| formula | system | method | remark | result |
|---|---|---|---|---|
| a-InZnO (In:Zn = 2:1) | In atom (with a share of the trapped electrons; neighbours O at 2.11, 2.13 and 2.25 Å; nearest metal In at 2.80 Å; 1.73 Å from the defect) at an O vacancy (charge 0; the missing O was bonded to 3 In; nearest metals In at 1.7 Å, In at 2.3 Å, In at 2.5 Å, In at 3.0 Å and In at 3.2 Å) | HSE06 on r2SCAN geometries | such values missed their lab check, which had only other elements; a learned potential made the glass; the structure isn't a minimum in HSE06 | ¹¹⁵In quadrupolar coupling constant C_Q -287 MHz; electric-field-gradient (EFG) asymmetry η 0.72 |
| cubic yttrium(III) oxide | yttrium vacancy neighboring substitutional nitrogen on the oxygen site, charge +1, spin 1/2, on the Y site with 6 O at a mean 2.28 Å, about C1 symmetry, nucleus: O with 4 Y at 2.23 to 2.33 Å, 3.14 Å from the atom with the most spin | DFT-HSE06 | - | ¹⁷O principal hyperfine coupling constant (smallest in magnitude) -0.79 MHz; intermediate-magnitude principal value of the ¹⁷O hyperfine tensor -0.80 MHz; ¹⁷O A-tensor eigenvalue of largest magnitude -4.20 MHz; core-polarization contribution to the ¹⁷O isotropic hyperfine coupling constant 0.72 MHz |